formula & system & theory & remark & result \\
\hline
gaseous CH2FCHF & name: 1,2-difluoroethyl radical & binary-encounter-Bethe (BEB) theory on Hartree-Fock orbitals with an ωB97M-V threshold & not checked against measurements & electron-impact ionization rate coefficient (Maxwellian electrons, kT = 2 eV) 7.3e-17 m³/s; electron-impact ionization rate coefficient (Maxwellian electrons, kT = 3 eV) 5.9e-16 m³/s; electron-impact ionization rate coefficient (Maxwellian electrons, kT = 5 eV) 4.4e-15 m³/s; electron-impact ionization rate coefficient (Maxwellian electrons, kT = 10 eV) 2.9e-14 m³/s \\
Mo(100) slab, initially bare, with Cl surface coverage of 5.1 atoms per square nanometre & removal of one surface atom as Mo(g), 0.79 nm² slab cell & rev-vdW-DF2//r²SCAN+rVV10 & not checked against measurements; a rebuilt layer, which a real surface needn't reach; an upper bound; r2SCAN+rVV10's magnetism here may be an artefact & removal energy (at the easiest site found, with any ligands taken from the surface) 7.51 eV \\
bare Cu(111) surface & (cyclopentadienyl)tris(dimethylamido)hafnium adsorbed on a full inhibitor layer of pyridine (bound by pyridine → C5H4N* + ½ H2; 4.7 per nm²), in-plane cell area 1.48 nm² & transition-state theory on r²SCAN+rVV10 & not checked against measurements; with estimated vibrations & log10 of the rate constant of molecular desorption in s⁻¹ (150 °C) 12.7 \\
cubic ZnSe & B on Zn's site, charge +1, no free-carrier scattering & HSE06 (partly with r²SCAN force constants) + T-matrix and Boltzmann transport & the same calculation in r2SCAN missed its lab check on dopants that give free carriers; the defect's scattering is probably a little low & threshold defect concentration (lowering the lattice thermal conductivity at 300 K by 10%) 3.3e+19 cm⁻³; threshold defect concentration (lowering the lattice thermal conductivity at 300 K by 50%) 6.1e+20 cm⁻³ \\
the reaction CH3N(CH3)CH2CN(CH3)CH3* → CH3N(CH3)CH2C* + N(CH3)2* on Al/Ni-terminated NiAl(110) & - & r²SCAN+rVV10//rev-vdW-DF2 & the same calculation in rev-vdW-DF2 missed its lab check & activation barrier from the adsorbed reactant 0.60 eV \\
(101) face of alpha-cristobalite SiO$_2$ carrying 4.9 hydroxyls per square nanometre as single silanols & C atom (in C5H13OSi; bonded to 3 H and C; one of 2 alike) of the adsorbed product of the step O-SiMe2(NMe2)* + iPrOH → O-SiMe2(OiPr)* + HNMe2 (earlier: SiMe2(NMe2)2 binds at O-H and loses NMe2 as HNMe2), adsorption density 0.61 nm⁻² & HSE06 ΔSCF on r²SCAN+rVV10 geometries & its lab check passed, but had no case like this; the product may have lower forms & core-level C 1s binding energy (from the vacuum level of the adsorbate-free surface, calibrated to one measured line) 290.54 eV \\
gas-phase electron-impact dissociative ionization e + RhO(OH) → Rh(OH)⁺ + O + 2e & - & r²SCAN-D4//ωB97X-D3(BJ) & not checked against measurements; a ground state's spin is unsure & thermochemical threshold energy at 0 K 12.86 eV \\
dissociation of adsorbed SiH$_4$ into adsorbed SiH$_3$ and H on Ni/Si-terminated NiSi(010) (b < a < c setting) & - & harmonic transition-state theory on r²SCAN+rVV10//rev-vdW-DF2 & the same calculation in rev-vdW-DF2 missed its lab check on barriers; a pose with a barely broken bond is lower & log10 of the backward rate constant in s⁻¹ (300 °C, per site at unit coverages) 5.9 \\